Rb2AgNbS4 (space group Fddd), (100) surface, 4.4 Å film | r²SCAN | mean nearest-neighbour distance 2.554 angstrom | geometric slab thickness excluding atomic radii 4.289 angstrom | minimum atomic pair distance r_min 2.096 angstrom
Ca4Pt3(10-11) (space group R-3m), slab thickness = 4.1 Å | r²SCAN | mean nearest-neighbour distance 2.754 angstrom | geometric slab thickness excluding atomic radii 3.399 angstrom | minimum atomic pair distance r_min 2.715 angstrom
Ta3C2(11-20) (space group R-3m), slab thickness = 6.2 Å | r²SCAN | mean nearest-neighbour distance 2.098 angstrom | geometric slab thickness excluding atomic radii 4.682 angstrom | minimum atomic pair distance r_min 2.034 angstrom
CoPt, (001)-oriented film, thickness ≈ 7 Å, Pd substituted for the outermost Pt | GGA-PBEsol | mean nearest-neighbour distance 2.501 angstrom | vertical distance between the top and bottom atoms 5.032 angstrom | nearest-neighbor distance between a substituted site and the rest of the film 2.584 angstrom
Pd7BiTe2 (space group I4/mmm), (100) surface, 4.3 Å film | r²SCAN | mean nearest-neighbour distance 2.614 angstrom | geometric slab thickness excluding atomic radii 2.743 angstrom | minimum atomic pair distance r_min 2.521 angstrom
NbW2Mo4(110) (space group I4mm), slab thickness = 11.1 Å | r²SCAN | mean nearest-neighbour distance 2.667 angstrom | geometric slab thickness excluding atomic radii 9.091 angstrom | minimum atomic pair distance r_min 2.618 angstrom
V4N3(100) (space group I4/mmm), slab thickness = 4.0 Å | r²SCAN | mean nearest-neighbour distance 1.963 angstrom | geometric slab thickness excluding atomic radii 2.462 angstrom | minimum atomic pair distance r_min 1.939 angstrom
TbB6(111) (space group Pm-3m), slab thickness = 7.1 Å | GGA-PBEsol | mean nearest-neighbour distance 1.790 angstrom | geometric slab thickness excluding atomic radii 5.450 angstrom | minimum atomic pair distance r_min 1.610 angstrom